Computed values

## quartz (SiO2) (P3_221), substitutional fluorine impurity at the oxygen site complexed with a silicon vacancy (F_O–V_Si), charge -1, C1 symmetry, local vibrational mode: the highest of 2, mainly a stretch of O-O, in a phonon gap
DFT (r2SCAN) results
fraction of the mode's kinetic energy on one O atom 1.48 Å from the defect O atom: 0.45
kinetic energy distribution (KED) fraction for the O atom in the defect: 0.35
kinetic energy distribution (KED) fraction for one silicon atom 1.68 Å from the defect's oxygen: 0.05
vibration angle of the defect's O atom with respect to the c-axis: 54 deg

## 4H-SiC, substitutional titanium impurity at the silicon site complexed with a native carbon interstitial (Ti_Si–C_i), 4H polytype, charge -2, Cs symmetry, local vibrational mode: the 2nd highest of 2, mainly a stretch of Si-C
DFT (r2SCAN) results
kinetic energy distribution (KED) fraction for the C atom in the defect: 0.39
fraction of the mode's kinetic energy on one C atom 1.46 Å from the defect C atom: 0.38
fractional contribution to the mode kinetic energy from a Si atom in the neighbourhood of the defect: 0.08
kinetic energy distribution (KED) fraction for one silicon atom 1.73 Å from the defect's carbon: 0.07
vibration angle of the defect's C atom with respect to the c-axis: 68 deg

## sapphire (Al2O3), substitutional yttrium impurity at the aluminum site complexed with interstitial hydrogen (Y_Al–H_i), charge +1, C1 symmetry, local vibrational mode: the highest of 3, mainly a stretch of O-H
DFT (r2SCAN) results
kinetic energy distribution (KED) fraction for the H atom in the defect: 0.94
fractional contribution to the kinetic energy of the mode from one oxygen atom located 0.99 Å from the defect hydrogen: 0.06
vibration angle of the defect's H atom with respect to the c-axis: 40 deg

## monoclinic HfO2, substitutional silicon impurity at the hafnium site complexed with interstitial fluorine (Si_Hf–F_i), charge -1, C1 symmetry, local vibrational mode: the 2nd highest of 4, mainly a stretch of O-Si
DFT (r2SCAN) results
fraction of the mode's kinetic energy on an O atom 1.60 Å from the defect's Si (larger fraction of 2 such atoms): 0.42
kinetic energy distribution (KED) fraction for the Si atom in the defect: 0.37
KE(O)/KE(mode) for O at 1.60 Å from defect Si (lower ratio of 2 such atoms): 0.14
kinetic energy distribution (KED) fraction for the F atom in the defect: 0.03

## diamond cubic Si, boron–vacancy pair (B_Si–V_Si), charge 0, Cs symmetry, local vibrational mode: the highest of 2
DFT (r2SCAN) results
kinetic energy distribution (KED) fraction for the B atom in the defect: 0.78
mode KE fraction on one Si at 2.03 Å from defect B (higher of 2 values): 0.11
kinetic energy fraction of the mode localized on the smaller contributor of the 2 Si neighbors at 2.03 Å from the defect B: 0.10
angle between ⟨110⟩ and the displacement of the defect B atom: 3 deg

## beta-Si3N4 (P63/m), C on Si's site next to P on Si's site, charge -3, C1 symmetry, local vibrational mode: the 4th highest of 5 found about its light atoms, in a phonon gap
DFT (r2SCAN) results
remark: the defect has a further local mode, which wasn't calculated; further local modes may be missing; may lie within the host's longitudinal optical band
fractional contribution to the kinetic energy of the mode from one nitrogen atom located 1.68 Å from the defect phosphorus: 0.04

## wurtzite GaN (P6_3mc), substitutional boron impurity at the gallium site complexed with a gallium vacancy (B_Ga–V_Ga), charge -3, C1 symmetry, local vibrational mode: the 2nd highest of 6 found about its light atoms, in a phonon gap
DFT (r2SCAN) results
remark: the defect has a further local mode, which wasn't calculated; further local modes may be missing
fractional contribution to the kinetic energy of the mode from one nitrogen atom located 1.51 Å from the defect boron: 0.22
fractional contribution to the kinetic energy of the mode from one nitrogen atom located 1.73 Å from the defect boron: 0.17
fraction of the mode's kinetic energy on an N atom 1.70 Å from the defect's B (larger fraction of 2 such atoms): 0.15
kinetic energy distribution (KED) fraction for the B atom in the defect: 0.15
KE(N)/KE(mode) for N at 1.70 Å from defect B (lower ratio of 2 such atoms): 0.09